Calculated properties

When gaseous InF3(C2H4) (name: (ethylene)trifluoroindium) is calculated with binary-encounter-Bethe (BEB) theory on G0W0 levels//ωB97X-D3(BJ) (remark: not checked against measurements), the electron-impact TICS at 200 eV is 11.0 Å², the electron-impact TICS at 500 eV is 7.14 Å² and the electron-impact TICS at 1000 eV is 4.52 Å².